Within DFT (PBEsol), an atomically thin sheet of MoSSe (biaxial strain ε∥ = +2%) is found to have a strain energy of 10.78 meV atom⁻¹ and an average in-plane stress (tensile positive) of 2.932 N/m. ordered Hf0.5Zr0.5S2 (P2/m, monoclinic) ((100) in-plane biaxial strain of -1%) was studied in SevenNet-0+D3(BJ) (machine-learned potential), where its strain energy equals 2.124 meV atom⁻¹ and its average of the two in-plane principal stresses (tension taken as positive) equals -1.589 GPa. Within SevenNet-0 (machine-learned potential), Bi4AsO4Br (C2/m) (-3% uniaxial strain along [100], other dimensions held) is found to have a strain energy of 5.132 meV atom⁻¹ and a longitudinal stress in uniaxial tension (+) or compression (−) of -2.866 GPa. ordered Sn0.6Si0.4 (Cm, monoclinic) ((001) in-plane biaxial strain of -2%) was studied in DFT (PBEsol), where its strain energy equals 7.948 meV atom⁻¹ and its average of the two in-plane principal stresses (tension taken as positive) equals -2.252 GPa. ordered In0.4Ga0.2Al0.4As (R3m, rhombohedral) ((11-20) in-plane biaxial strain of -2%) was studied in DFT (PBEsol), where its strain energy equals 8.208 meV atom⁻¹ and its average of the two in-plane principal stresses (tension taken as positive) equals -2.630 GPa. Within SevenNet-0 (machine-learned potential), HfZr2Nb2O10 (R-3m, rhombohedral) ((0001) in-plane biaxial strain of +1%) is found to have a strain energy of 1.622 meV atom⁻¹ and an average of the two in-plane principal stresses (tension taken as positive) of 2.359 GPa. Within DFT (PBE), ordered Sc0.5In0.5N (R-3m, rhombohedral) ((0001) in-plane biaxial strain of +1.2%) is found to have a strain energy of 4.191 meV atom⁻¹ and an average of the two in-plane principal stresses (tension taken as positive) of 4.747 GPa. Within DFT (PBE), Pb2AlNbO6 (P4/mmm, tetragonal) ((100) in-plane biaxial strain of +1%) is found to have a strain energy of 2.153 meV atom⁻¹ and an average of the two in-plane principal stresses (tension taken as positive) of 2.999 GPa.